At the r2SCAN+U level, Li2Cr2SnO6 (space group Cmce) shows a number of 2p electrons per oxygen atom in filled states of 5.1 and a DOS-weighted average of E − E$_{VBM}$ over occupied O 2p states of -3.17 eV.
According to r2SCAN+rVV10, C17H19NO2 (space group P21) has a number of 2p electrons per carbon atom in filled states of 2.8, a DOS-weighted average of E − E$_{VBM}$ over occupied C 2p states of -4.94 eV, a number of 1s electrons per hydrogen atom in filled states of 0.7, a DOS-weighted average of E − E$_{VBM}$ over occupied H 1s states of -5.66 eV, a number of 2p electrons per oxygen atom in filled states of 4.4 and a DOS-weighted average of E − E$_{VBM}$ over occupied O 2p states of -4.41 eV.
According to r2SCAN meta-GGA, La2MgPt4Zn3 (space group P-4m2) has a number of 3d electrons per zinc atom in filled states of 9.9 and an occupied Zn 3d band center relative to the Fermi level of -7.38 eV.
At the r2SCAN+U level, Ba$_{2}$GaMoO$_{6}$ (space group I4/mmm) shows a number of 4d electrons per molybdenum atom in filled states of 3.6, a DOS-weighted average of E − E$_{VBM}$ over occupied Mo 4d states of -4.83 eV, a number of 2p electrons per oxygen atom in filled states of 5.1 and a DOS-weighted average of E − E$_{VBM}$ over occupied O 2p states of -3.46 eV.